- Mo3 O8 Ta1 [No. 148]: MS0 density of states within about 0.4 eV of the Fermi level 0.241 states/eV per atom, spin polarisation near the Fermi level 99.37 %, largest spin moment on one atom 2.079 μB